{"compound": "ZnGaAlTe2Se2", "space_group": "P1", "method": "HSE06", "theoretical smallest valence-to-conduction band separation at the same k-point [eV]": 2.53, "theoretical band gap in the presence of spin-orbit coupling [eV]": 2.23, "theoretical spin-orbit-corrected direct band-gap energy [eV]": 2.37}
{"compound": "Sr3Au8In3", "space_group": "C2/m", "method": "r2SCAN", "shear elastic modulus [GPa]": 19.9, "Young's modulus [GPa]": 54.4, "Poisson's coefficient ν": 0.37, "ρ [g/cm3]": 10.9, "hydrostatic bulk modulus [GPa]": 66.9, "universal elastic anisotropy (AU)": 0.47}
{"compound": "Y3Pt4In7", "space_group": "C2/m", "method": "r2SCAN", "DOS at EF [per eV per atom]": 0.37}
{"compound": "Li4Ag4Au", "space_group": "I4/mmm", "method": "r2SCAN", "ρλ along the worst axis [×10⁻¹⁶ Ω m²]": 18.8}